First-principles data

| formula | space group | system | theory | remark | ³¹P Fermi contact hyperfine constant [MHz] | ³¹P anisotropic hyperfine coupling constant b (A∥ = a + 2b) [MHz] |
|---|---|---|---|---|---|---|
| 4H-SiC | P63mc | P on Si's site next to a vacancy of C, 4H polytype, charge +2, spin 1/2, on the quasi-cubic site of C and the quasi-cubic site of Si, about C3v symmetry, nucleus: P with 3 C at 1.81 Å, part of the defect and with the most spin | DD-PBE0 on HSE06 geometries | the isotropic part lacks core polarization | 987 | 141 |
| cubic gallium(III) phosphide | - | (V(Ga) + V(P)) complex, charge +1, spin 1/2, about Cs symmetry, nucleus: P with 4 Ga at 2.36 to 2.38 Å, 3.86 Å from the atom with the most spin, mean of 2 alike | DD-PBE0 on HSE06 geometries | the isotropic part lacks core polarization | 28.1 | 18.0 |
| α-quartz SiO2 | P3221 | Mg on Si's site next to P on Si's site, charge 0, spin 1/2, about C1 symmetry, nucleus: P with 4 O at 1.48 to 1.55 Å, part of the defect, 4.16 Å from the atom with the most spin | r2SCAN on HSE06 geometries | HSE06, which gave the structure, may spread the hole too far; the isotropic part lacks core polarization | -0.34 | 0.35 |
| w-aluminum nitride | - | P(Al), charge +1, spin 1/2, about Cs symmetry, nucleus: P with 4 N at 1.75 to 1.84 Å, part of the defect and with the most spin | PBEsol on HSE06 geometries | this charge is never the stable one; the isotropic part lacks core polarization; in a test radical the isotropic part was over 25% off the all-electron value | 1034 | 94.3 |
| disilicon dinitride oxide | Cmc21 | (P(Si) + H(i)) complex, charge -1, spin 1/2, about C1 symmetry, nucleus: P with 1 O at 1.63 Å and 1 N at 1.76 Å, part of the defect and with the most spin | HSE06 hybrid DFT | this charge is never the stable one; the isotropic part lacks core polarization | 247 | 309 |
| cubic indium(III) phosphide | F-43m | O(P), charge 0, spin 1/2, about Td symmetry, nucleus: P with 4 In at 2.56 Å, 7.23 Å from the atom with the most spin, mean of 12 alike, the higher in isotropic coupling's size of 2 such | HSE06 hybrid DFT | the isotropic part lacks core polarization | 3.34 | 0.42 |
| β-Si3N4 | P63/m | P on Si's site next to a vacancy of N, charge -3, spin 1/2, on the N site with 3 Si at a mean 1.74 Å, about Cs symmetry, nucleus: P with 2 Si at 2.16 Å, part of the defect and with the most spin | DD-PBE0 on HSE06 geometries | its atoms moved far from the named sites; the isotropic part lacks core polarization | 1093 | 197 |
| zincblende Si0.5Ge0.5 | - | (P(Ge) + V(Si)) complex, an ordered alloy, charge -2, spin 1/2, about Cs symmetry, nucleus: P with 3 Si at 2.30 Å, part of the defect, 3.66 Å from the atom with the most spin | PBEsol on HSE06 geometries | the isotropic part lacks core polarization; in a test radical the isotropic part was over 25% off the all-electron value | -5.02 | -0.71 |
| zincite (zinc(II) oxide) | - | P(O), charge 0, spin 1/2, about C1 symmetry, nucleus: P with 4 Zn at 2.26 to 2.29 Å, part of the defect and with the most spin | r2SCAN on HSE06 geometries | the isotropic part lacks core polarization | 117 | 195 |